* CoGaIrNi in F-43m, #216: r2SCAN ε″ (interband, 3 eV) 15, ε″ (interband, 5 eV) 7.2
* Co2Ir5Ru2 in P-1, #2: r2SCAN formation energy from the elements 0.04 eV/atom